## zirconium substituted on the hafnium site at the 180° domain wall on (110) in ferroelectric Pca2_1 Hf0.5Zr0.5O2, with the tetragonal pattern reversed and the polar layers in register, cations ordered in planes that alternate along c, charge 0, defect at (0.5, 0.5, 0) of the non-polar parent's cell, one defect per 74 Å² of wall
PBEsol on r²SCAN+rVV10 geometries results
remark: not checked against measurements
binding energy between defect and domain wall, Eb > 0 for attraction: 0.022 eV
defect energy offset between the two domains, magnitude: 0.001 eV

## Y in place of Hf paired with a vacancy of O at the 180° domain wall on (100) in polar orthorhombic (Pca21) Hf0.5Zr0.5O2, with the tetragonal pattern kept and the polar layers in register, cations ordered in planes that alternate along c, charge +1, defect at (0, 0, 0) and (0.25, -0.25, -0.25) of the non-polar parent's cell, 3-fold O site, one defect per 51 Å² of wall
r²SCAN+rVV10 results
remark: not checked against measurements; the wall slides freely from some places; the fixed cell favours places midway through a step; the wall is held partway through a step, so it depends on the defects' spacing; uncorrected for its images' field, which can attract the wall
binding energy between defect and domain wall, Eb > 0 for attraction: 0.648 eV